Relaxed structures from a DFT study of CH3NC(CH3)N adsorbed on Ni/Si-terminated NiSi(010) (axes b < a < c)

They can include metastable forms and reference structures, such as a clean host or a free molecule. Learned potentials proposed many of the starting structures, and made any amorphous part.

A slab (C3H6N2Ni40Si40), relaxed in rev-vdW-DF2 with the first 32 atoms held:
91
Lattice="11.2008 0 0 -5.6004 10.3126 0 0 0 25" pbc="T T F"
Ni 1.742 0.04 6
Ni 7.342 0.04 6
Si -0.473 0.931 6
Si 5.128 0.931 6
Ni 1.058 2.618 6
Ni 6.659 2.618 6
Si 3.273 3.509 6
Si 8.873 3.509 6
Ni 1.742 5.196 6
Ni 7.343 5.196 6
Si -0.473 6.087 6
Si 5.128 6.087 6
Ni 1.058 7.774 6
Ni 6.659 7.774 6
Si -2.328 8.666 6
Si 3.273 8.666 6
Si 2.328 1.647 7.682
Si 7.928 1.647 7.682
Ni -1.058 2.538 7.682
Ni 4.542 2.538 7.682
Si 0.473 4.225 7.682
Si 6.073 4.225 7.682
Ni -1.742 5.117 7.682
Ni 3.858 5.117 7.682
Si -3.273 6.803 7.682
Si 2.328 6.803 7.682
Ni -1.058 7.695 7.682
Ni 4.542 7.695 7.682
Si 0.473 9.382 7.682
Si 6.073 9.382 7.682
Ni -1.742 10.273 7.682
Ni 3.858 10.273 7.682
Ni 7.365 0.041 9.336
Si -0.457 0.926 9.346
Si 8.833 3.505 9.328
Si -0.427 6.102 9.304
Ni 1.082 7.797 9.341
Si -2.35 8.691 9.319
Ni 1.742 0.055 9.361
Si 5.139 0.951 9.354
Ni 1.077 2.625 9.394
Ni 6.644 2.636 9.373
Si 3.287 3.515 9.37
Ni 1.762 5.203 9.354
Ni 7.313 5.207 9.383
Si 5.101 6.098 9.381
Ni 6.633 7.782 9.354
Si 3.301 8.649 9.382
Ni -1.738 5.137 10.912
Ni -1.053 7.719 10.924
Si 7.956 1.62 11.022
Ni -1.079 2.527 10.978
Si 0.395 4.253 10.98
Si -3.219 6.853 10.978
Si 6.051 9.347 11.034
Si 0.485 9.39 11.01
Ni -1.704 10.275 11.015
Ni 3.878 10.255 11.028
Si 2.375 1.639 11.067
Ni 4.515 2.557 11.097
Si 6.039 4.234 11.076
Ni 3.868 5.116 11.089
Si 2.326 6.801 11.05
Ni 4.516 7.66 11.158
Ni 1.765 0.029 12.537
Ni 6.712 2.649 12.545
Ni 1.025 2.683 12.474
Ni 1.585 5.269 12.522
Ni 7.428 5.271 12.475
Ni 7.354 0.063 12.581
Si -0.359 0.908 12.624
Si 5.258 0.91 12.627
Si 8.831 3.51 12.616
Ni 0.995 7.808 12.559
Ni 6.745 7.812 12.553
Si 3.13 3.608 12.723
Si -0.551 6.11 12.662
Si -2.311 8.614 12.683
Si 3.147 8.634 12.706
Si 5.26 6.074 12.784
N 3.704 3.616 14.435
N 4.722 5.745 14.351
H 2.992 1.651 14.654
C 4.231 4.75 15.019
C 3.291 2.495 15.291
H 4.123 2.161 15.928
H 2.427 2.754 15.924
C 4.223 4.829 16.526
H 4.579 5.819 16.822
H 3.217 4.658 16.938
H 4.889 4.067 16.961

A slab (C3H6N2Ni40Si40), relaxed in rev-vdW-DF2 with the first 32 atoms held:
91
Lattice="11.2008 0 0 -5.6004 10.3126 0 0 0 25" pbc="T T F"
Ni 1.742 0.04 6
Ni 7.342 0.04 6
Si -0.473 0.931 6
Si 5.128 0.931 6
Ni 1.058 2.618 6
Ni 6.659 2.618 6
Si 3.273 3.509 6
Si 8.873 3.509 6
Ni 1.742 5.196 6
Ni 7.343 5.196 6
Si -0.473 6.087 6
Si 5.128 6.087 6
Ni 1.058 7.774 6
Ni 6.659 7.774 6
Si -2.328 8.666 6
Si 3.273 8.666 6
Si 2.328 1.647 7.682
Si 7.928 1.647 7.682
Ni -1.058 2.538 7.682
Ni 4.542 2.538 7.682
Si 0.473 4.225 7.682
Si 6.073 4.225 7.682
Ni -1.742 5.117 7.682
Ni 3.858 5.117 7.682
Si -3.273 6.803 7.682
Si 2.328 6.803 7.682
Ni -1.058 7.695 7.682
Ni 4.542 7.695 7.682
Si 0.473 9.382 7.682
Si 6.073 9.382 7.682
Ni -1.742 10.273 7.682
Ni 3.858 10.273 7.682
Si 3.251 3.469 9.338
Si 8.855 3.481 9.33
Ni 1.753 5.199 9.333
Ni 7.347 5.203 9.342
Si -0.411 6.089 9.301
Si 5.187 6.136 9.277
Ni 6.646 7.817 9.35
Si -2.358 8.713 9.309
Ni 7.36 0.039 9.354
Ni 1.722 0.061 9.38
Si -0.47 0.938 9.365
Si 5.115 0.968 9.372
Ni 1.06 2.645 9.413
Ni 6.657 2.622 9.364
Ni 1.092 7.783 9.389
Si 3.287 8.636 9.399
Ni 3.933 5.117 10.812
Ni -1.751 5.126 10.861
Ni -1.079 7.717 10.887
Si 7.976 1.635 11.033
Ni -1.037 2.564 11.026
Si 6.094 4.214 11.03
Si -3.239 6.839 10.97
Si 0.439 9.405 11.004
Ni -1.731 10.294 11.036
Si 2.326 1.637 11.081
Ni 4.464 2.611 11.129
Si 0.429 4.348 11.106
Si 6.043 9.306 11.082
Ni 3.886 10.255 11.063
Si 2.241 6.593 11.165
Ni 4.472 7.617 11.154
Ni 6.704 2.656 12.546
Ni 7.473 5.245 12.507
Ni 0.909 7.791 12.518
Ni 7.306 0.082 12.563
Si -0.286 0.955 12.602
Si 5.211 0.959 12.64
Ni 1.112 2.743 12.573
Si 3.144 3.926 12.647
Ni 6.694 7.726 12.589
Si 3.051 8.626 12.598
Ni -3.817 10.31 12.561
Si 8.841 3.474 12.658
Si 5.271 5.923 12.661
Si -0.841 6.2 12.71
Si -2.347 8.539 12.694
Ni 1.286 5.306 12.979
N 4.146 4.993 13.759
N 2.166 5.746 14.673
C 3.473 5.677 14.745
H 5.34 6.326 15.582
H 0.375 6.024 15.717
H 1.417 7.464 15.658
C 4.276 6.31 15.847
C 1.416 6.364 15.764
H 3.938 7.335 16.059
H 4.17 5.723 16.774
H 1.828 6.101 16.75

A slab (C3H6N2Ni40Si40), relaxed in rev-vdW-DF2 with the first 32 atoms held:
91
Lattice="11.2008 0 0 -5.6004 10.3126 0 0 0 25" pbc="T T F"
Ni 1.742 0.04 6
Ni 7.342 0.04 6
Si -0.473 0.931 6
Si 5.128 0.931 6
Ni 1.058 2.618 6
Ni 6.659 2.618 6
Si 3.273 3.509 6
Si 8.873 3.509 6
Ni 1.742 5.196 6
Ni 7.343 5.196 6
Si -0.473 6.087 6
Si 5.128 6.087 6
Ni 1.058 7.774 6
Ni 6.659 7.774 6
Si -2.328 8.666 6
Si 3.273 8.666 6
Si 2.328 1.647 7.682
Si 7.928 1.647 7.682
Ni -1.058 2.538 7.682
Ni 4.542 2.538 7.682
Si 0.473 4.225 7.682
Si 6.073 4.225 7.682
Ni -1.742 5.117 7.682
Ni 3.858 5.117 7.682
Si -3.273 6.803 7.682
Si 2.328 6.803 7.682
Ni -1.058 7.695 7.682
Ni 4.542 7.695 7.682
Si 0.473 9.382 7.682
Si 6.073 9.382 7.682
Ni -1.742 10.273 7.682
Ni 3.858 10.273 7.682
Si 5.136 0.952 9.329
Ni 1.043 2.623 9.34
Ni 6.661 2.626 9.342
Si 3.257 3.524 9.347
Si 8.864 3.518 9.344
Si -0.445 6.093 9.337
Ni 6.641 7.786 9.344
Si -2.367 8.671 9.322
Ni 1.727 0.049 9.364
Ni 7.358 0.046 9.363
Si -0.474 0.902 9.373
Ni 1.756 5.211 9.357
Ni 7.334 5.209 9.387
Si 5.124 6.088 9.365
Ni 1.08 7.792 9.393
Si 3.285 8.684 9.357
Si 7.97 1.625 11.021
Si 2.302 1.661 11.033
Ni -1.057 2.527 10.997
Ni 4.497 2.541 11.01
Si 0.459 4.214 11.018
Si 6.045 4.18 11.024
Ni -1.719 5.125 10.997
Si -3.252 6.849 11.036
Ni -1.086 7.707 10.959
Ni 4.541 7.698 11.045
Si 0.393 9.425 10.983
Ni -1.764 10.303 10.964
Ni 3.885 5.127 11.096
Si 2.364 6.792 11.064
Si 6.127 9.327 11.105
Ni 3.911 10.244 11.129
Ni 7.379 5.189 12.449
Ni 7.266 0.077 12.513
Ni 6.658 2.607 12.54
Ni 0.992 7.837 12.466
Ni 1.789 0.099 12.613
Ni 1.055 2.679 12.595
Si 8.805 3.45 12.644
Ni 1.719 5.222 12.566
Si -0.398 6.072 12.62
Si 5.271 6.112 12.645
Si -0.352 0.946 12.673
Si 5.124 0.903 12.687
Si 3.182 3.481 12.678
Ni 6.807 7.812 12.717
Si 3.133 8.639 12.696
Si -2.295 8.702 12.673
N 5.422 6.931 14.148
N 3.744 8.564 14.413
C 4.866 7.922 14.818
H 2.168 9.877 14.871
C 3.127 9.553 15.309
H 9.363 0.134 15.43
C 5.515 8.34 16.113
H 6.468 7.813 16.214
H 5.686 9.426 16.155
H 2.918 9.112 16.294
H 4.871 8.073 16.967

A slab (C3H6N2Ni40Si40), relaxed in rev-vdW-DF2 with the first 32 atoms held:
91
Lattice="11.2008 0 0 -5.6004 10.3126 0 0 0 25" pbc="T T F"
Ni 1.742 0.04 6
Ni 7.342 0.04 6
Si -0.473 0.931 6
Si 5.128 0.931 6
Ni 1.058 2.618 6
Ni 6.659 2.618 6
Si 3.273 3.509 6
Si 8.873 3.509 6
Ni 1.742 5.196 6
Ni 7.343 5.196 6
Si -0.473 6.087 6
Si 5.128 6.087 6
Ni 1.058 7.774 6
Ni 6.659 7.774 6
Si -2.328 8.666 6
Si 3.273 8.666 6
Si 2.328 1.647 7.682
Si 7.928 1.647 7.682
Ni -1.058 2.538 7.682
Ni 4.542 2.538 7.682
Si 0.473 4.225 7.682
Si 6.073 4.225 7.682
Ni -1.742 5.117 7.682
Ni 3.858 5.117 7.682
Si -3.273 6.803 7.682
Si 2.328 6.803 7.682
Ni -1.058 7.695 7.682
Ni 4.542 7.695 7.682
Si 0.473 9.382 7.682
Si 6.073 9.382 7.682
Ni -1.742 10.273 7.682
Ni 3.858 10.273 7.682
Ni 1.763 0.041 9.339
Si -0.46 0.938 9.349
Si 5.143 0.929 9.346
Si 3.236 3.505 9.332
Si 5.17 6.103 9.31
Ni 6.679 7.797 9.341
Si 3.254 8.69 9.323
Ni 7.343 0.056 9.355
Ni 1.045 2.63 9.366
Ni 6.674 2.625 9.39
Si 8.879 3.516 9.365
Ni 1.712 5.205 9.39
Ni 7.363 5.205 9.361
Si -0.497 6.103 9.374
Ni 1.035 7.786 9.357
Si -2.302 8.652 9.381
Ni 3.868 5.133 10.926
Ni 4.547 7.718 10.942
Si 2.351 1.623 11.023
Ni 4.521 2.525 10.987
Si 6.004 4.245 10.988
Si 2.385 6.848 10.978
Si 0.453 9.362 11.033
Si 6.085 9.387 11.017
Ni -1.723 10.263 11.03
Ni 3.892 10.269 11.018
Si 7.967 1.633 11.069
Ni -1.089 2.535 11.058
Si 0.417 4.221 11.067
Ni -1.742 5.128 11.086
Si -3.277 6.814 11.053
Ni -1.089 7.677 11.147
Ni 1.095 2.646 12.541
Ni 6.634 2.682 12.488
Ni 1.809 5.257 12.457
Ni 7.214 5.26 12.519
Ni 1.12 7.799 12.534
Ni 7.357 0.031 12.556
Ni 1.739 0.074 12.586
Si -0.368 0.915 12.638
Si 5.235 0.913 12.64
Si 3.218 3.506 12.62
Ni 6.606 7.812 12.571
Si 8.77 3.577 12.715
Si -0.357 6.044 12.747
Si 5.081 6.103 12.657
Si 3.263 8.608 12.684
Si -2.452 8.655 12.708
N -1.757 3.608 14.276
N -0.797 5.765 14.476
H 0 7.683 14.821
C -1.259 4.57 14.991
C -0.349 6.814 15.403
H 0.492 6.48 16.03
H -1.175 7.156 16.045
C -1.136 4.364 16.481
H -1.527 3.373 16.727
H -0.086 4.434 16.808
H -1.702 5.125 17.04

A slab (C3H6N2Ni40Si40), relaxed in rev-vdW-DF2 with the first 32 atoms held:
91
Lattice="11.2008 0 0 -5.6004 10.3126 0 0 0 25" pbc="T T F"
Ni 1.742 0.04 6
Ni 7.342 0.04 6
Si -0.473 0.931 6
Si 5.128 0.931 6
Ni 1.058 2.618 6
Ni 6.659 2.618 6
Si 3.273 3.509 6
Si 8.873 3.509 6
Ni 1.742 5.196 6
Ni 7.343 5.196 6
Si -0.473 6.087 6
Si 5.128 6.087 6
Ni 1.058 7.774 6
Ni 6.659 7.774 6
Si -2.328 8.666 6
Si 3.273 8.666 6
Si 2.328 1.647 7.682
Si 7.928 1.647 7.682
Ni -1.058 2.538 7.682
Ni 4.542 2.538 7.682
Si 0.473 4.225 7.682
Si 6.073 4.225 7.682
Ni -1.742 5.117 7.682
Ni 3.858 5.117 7.682
Si -3.273 6.803 7.682
Si 2.328 6.803 7.682
Ni -1.058 7.695 7.682
Ni 4.542 7.695 7.682
Si 0.473 9.382 7.682
Si 6.073 9.382 7.682
Ni -1.742 10.273 7.682
Ni 3.858 10.273 7.682
Ni 7.361 0.03 9.323
Ni 1.743 0.055 9.342
Si 5.151 0.955 9.332
Si 8.858 3.469 9.348
Si -0.433 6.113 9.308
Ni 6.649 7.789 9.343
Si -2.348 8.659 9.337
Si -0.468 0.95 9.357
Ni 1.044 2.641 9.373
Ni 6.66 2.64 9.395
Si 3.28 3.537 9.37
Ni 1.745 5.21 9.419
Ni 7.343 5.195 9.351
Si 5.134 6.098 9.36
Ni 1.077 7.788 9.376
Si 3.299 8.658 9.362
Ni -1.725 5.115 10.857
Ni -1.728 10.278 10.941
Si 7.912 1.554 11.02
Si 2.363 1.652 11.008
Ni 4.522 2.561 11.034
Si -3.26 6.815 11.001
Ni -1.089 7.69 11.027
Si 0.451 9.392 11.007
Si 6.107 9.363 11.045
Ni 3.893 10.252 11.019
Ni -1.137 2.532 11.129
Si 0.389 4.21 11.057
Si 6.119 4.255 11.095
Ni 3.927 5.155 11.093
Si 2.38 6.841 11.068
Ni 4.561 7.701 11.079
Ni 1.072 2.638 12.538
Ni 6.566 2.557 12.503
Ni 1.678 5.261 12.511
Ni 7.288 0.05 12.607
Ni 1.807 0.084 12.569
Si -0.327 0.869 12.62
Si 3.153 3.529 12.639
Si -0.485 6.133 12.633
Ni 1.031 7.838 12.57
Ni 6.769 7.846 12.604
Si 5.104 0.829 12.701
Ni 7.575 5.232 12.651
Si 5.371 6.089 12.689
Si -2.287 8.713 12.703
Si 3.186 8.665 12.717
Si 8.641 3.24 12.796
N -1.807 5.462 13.667
N 9.289 3.357 14.512
C -1.425 4.592 14.624
H 8.866 1.438 15.205
C 9.461 2.31 15.508
H -0.686 2 15.595
H -0.159 6.005 15.618
H 0.414 4.307 15.693
C -0.473 4.961 15.716
H 9.1 2.652 16.49
H -0.963 4.826 16.695
